| Compound | Symmetry | Method | Mean atomic volume [Å³ per atom] |
|---|---|---|---|
| tetragonal Cs2Rb2OIBr | #107 | r2SCAN | 41.4 |
| tetragonal gallium orthotantalate (GaTaO4) | #109 | PET-OMAD-S (machine-learned potential) | 10.9 |